Calculated properties

Task: estimate the r2SCAN+rVV10 result for interstitial Li in Hg3CdTe4 (space group P-43m).
Answer: change in cell volume induced by one extra lithium atom 18.7 Å³ and ΔM_tot of the cell on adding one Li atom 0.00 μB

Q: What does r2SCAN+rVV10 give for Li in an interstitial position in ordered MgTe0.5Se0.5 (space group R3m)?
A: The change in cell volume induced by one extra lithium atom is 10.9 Å³ and the ΔM_tot of the cell on adding one Li atom is 0.00 μB.

Task: estimate the r2SCAN result for Li in an interstitial position in Ga2MoO6 (space group P4_2/mnm).
Answer: change in cell volume induced by one extra lithium atom 5.0 Å³ and ΔM_tot of the cell on adding one Li atom 0.00 μB

Task: estimate the r2SCAN result for Li in an interstitial position in anti-bixbyite Zn3N2.
Answer: change in cell volume induced by one extra lithium atom 9.2 Å³ and ΔM_tot of the cell on adding one Li atom 0.00 μB

Q: What does r2SCAN+rVV10 give for Li in an interstitial position in ordered ZnTe0.8Se0.2 (space group P3m1)?
A: The change in cell volume induced by one extra lithium atom is 14.8 Å³ and the ΔM_tot of the cell on adding one Li atom is 0.00 μB.

Task: estimate the r2SCAN result for Li in an interstitial position in SrAl2O4 (space group P2_1).
Answer: change in cell volume induced by one extra lithium atom 7.0 Å³ and ΔM_tot of the cell on adding one Li atom 0.00 μB

Q: What does r2SCAN give for Li in an interstitial position in Al8Ge (space group I4/mmm)?
A: The change in cell volume induced by one extra lithium atom is 34.9 Å³ and the ΔM_tot of the cell on adding one Li atom is 0.00 μB.